First-principles data

compound, space group, system, theory, result
TaTi2W2Mo, #38, -, GAM, DOS within ~0.2 eV of E_F 1.060 states/eV per atom
NiAs-type AlP, P63/mmc, at 4 GPa, OFR2, DOS within ~0.2 eV of E_F 0.144 states/eV per atom
WC-type hafnium monosulfide, -, -2.4% (11-20) biaxial strain, MS2, DOS within ~0.2 eV of E_F 0.057 states/eV per atom; strain energy per atom 19.91 meV per atom; mean in-plane stress σ_∥ (positive = tensile) -7.705 GPa
Zr4GaC2S, #187, -, vdW-DF3-opt1, DOS within ~0.2 eV of E_F 0.283 states/eV per atom
alpha′-Ag3In, -, -, PBEsol+SOC, DOS within ~0.2 eV of E_F 0.295 states/eV per atom; Fermi velocity averaged over the Fermi surface 12.11 10⁵ m/s
Nb2B, R-3m, -, LDA, DOS within ~0.2 eV of E_F 1.012 states/eV per atom
Ti2SnS2Se4, P3m1, -, LDA, DOS within ~0.2 eV of E_F 0.197 states/eV per atom
ScNi5, #216, -, HSE, DOS within ~0.2 eV of E_F 0.730 states/eV per atom; isotropic shear modulus μ (Hill approximation) 82.64 GPa; Hill-averaged Young's modulus 213.8 GPa; elastic stiffness c11 267.6 GPa; elastic stiffness c12 125.3 GPa; elastic stiffness c44 91.35 GPa
BaAg2InSn, #44, -, GGA-PBEsol, "DOS within ~0.2 eV of E_F 0.511 states/eV per atom; Drude ħω_p (rms average over x, y and z) 4.243 eV; (ρλ)_avg over directions 20.08 10⁻¹⁶ Ω m²"
BaNiSn3, #107, -, GGA-PBEsol, DOS within ~0.2 eV of E_F 0.369 states/eV per atom
CuCo2Al3, #123, -, HSE, DOS within ~0.2 eV of E_F 0.256 states/eV per atom; isotropic shear modulus μ (Hill approximation) 106.8 GPa; Hill-averaged Young's modulus 263.5 GPa; elastic stiffness c11 311.4 GPa; elastic stiffness c12 104.9 GPa; elastic stiffness c13 117.5 GPa
MgHg3RhNi, #12, -, HSE, DOS within ~0.2 eV of E_F 0.342 states/eV per atom
TiAg, #51, -2.4% (010) biaxial strain, LAK, DOS within ~0.2 eV of E_F 0.719 states/eV per atom; Fermi velocity averaged over the Fermi surface 3.939 10⁵ m/s; spin polarization near E_F -7.81 %; largest local magnetic moment (spin contribution) 0.983 μ_B
V5Pb, #65, -, LDA, DOS within ~0.2 eV of E_F 0.947 states/eV per atom
MnCuGa, #194, -, MS-PBEl, DOS within ~0.2 eV of E_F 0.516 states/eV per atom; spin polarization near E_F -38.73 %; largest local magnetic moment (spin contribution) 3.339 μ_B
ZrCoNiSi2, #119, "under uniaxial strain of +2% in the [001] direction, other dimensions fixed", OFR2, "DOS within ~0.2 eV of E_F 0.530 states/eV per atom; spin polarization near E_F 13.06 %; largest local magnetic moment (spin contribution) 0.631 μ_B; strain energy per atom 4.385 meV per atom; uniaxial stress (+ tensile, − compressive) 5.938 GPa"
TaPt, #129, -, r²SCAN, DOS within ~0.2 eV of E_F 0.426 states/eV per atom; Fermi velocity averaged over the Fermi surface 5.999 10⁵ m/s; isotropic shear modulus μ (Hill approximation) 91.45 GPa; Hill-averaged Young's modulus 244.4 GPa; elastic stiffness c11 315.3 GPa; elastic stiffness c12 250.8 GPa
RuNiCu, I4mm, -, GGA-PBEsol, DOS within ~0.2 eV of E_F 1.234 states/eV per atom; Fermi velocity averaged over the Fermi surface 2.835 10⁵ m/s; isotropic shear modulus μ (Hill approximation) 94.91 GPa; Hill-averaged Young's modulus 250.6 GPa; elastic stiffness c11 356.9 GPa; elastic stiffness c12 170.1 GPa
PbGe2, #44, -, r²SCAN, DOS within ~0.2 eV of E_F 0.107 states/eV per atom
NbPt3, #221, -0.5% (001) biaxial strain, r2SCAN+SOC, DOS within ~0.2 eV of E_F 1.281 states/eV per atom; Fermi velocity averaged over the Fermi surface 2.306 10⁵ m/s; strain energy per atom 0.755 meV per atom; mean in-plane stress σ_∥ (positive = tensile) -1.589 GPa
NiAg3, #123, -, HSE, DOS within ~0.2 eV of E_F 0.313 states/eV per atom; Fermi velocity averaged over the Fermi surface 8.367 10⁵ m/s; isotropic shear modulus μ (Hill approximation) 30.67 GPa; Hill-averaged Young's modulus 83.87 GPa; elastic stiffness c11 144.4 GPa; elastic stiffness c12 69.13 GPa
Ni2In3, P-3m1, -, HSE, DOS within ~0.2 eV of E_F 0.262 states/eV per atom
gallium(III) antimonide, #225, -, HISS, DOS within ~0.2 eV of E_F 0.475 states/eV per atom; Fermi velocity averaged over the Fermi surface 12.80 10⁵ m/s
MgCu3S2Te2, #160, -, HSE, DOS within ~0.2 eV of E_F 0.459 states/eV per atom
Hf3Zn2In, #123, +1% [001] uniaxial strain, rSCAN, DOS within ~0.2 eV of E_F 0.714 states/eV per atom
Hf2FeCu, Fm-3m, -, r²SCAN, DOS within ~0.2 eV of E_F 0.661 states/eV per atom; Fermi velocity averaged over the Fermi surface 3.905 10⁵ m/s; spin polarization near E_F -4.95 %; largest local magnetic moment (spin contribution) 1.528 μ_B
SrHg3Ga, I4mm, -0.75% uniaxial strain along [100], r²SCAN, "DOS within ~0.2 eV of E_F 0.410 states/eV per atom; strain energy per atom 0.179 meV per atom; uniaxial stress (+ tensile, − compressive) -0.293 GPa"
Ti4C2GeAl, P-6m2, -, HSE, DOS within ~0.2 eV of E_F 0.292 states/eV per atom
YMo2B6, #191, same cell size and shape as YNb2B6, r²SCAN, DOS within ~0.2 eV of E_F 0.502 states/eV per atom
B20 CrGe, P213, -, r²SCAN, DOS within ~0.2 eV of E_F 0.536 states/eV per atom; spin polarization near E_F -36.69 %; largest local magnetic moment (spin contribution) 2.033 μ_B
Y3ZrO, #221, -, GGA-PBEsol, DOS within ~0.2 eV of E_F 1.132 states/eV per atom; isotropic shear modulus μ (Hill approximation) 38.78 GPa; Hill-averaged Young's modulus 100.3 GPa; elastic stiffness c11 109.2 GPa; elastic stiffness c12 66.92 GPa; elastic stiffness c44 58.19 GPa
TiSnS2Se2, #6, pressure: 6 GPa, rVV10, DOS within ~0.2 eV of E_F 0.288 states/eV per atom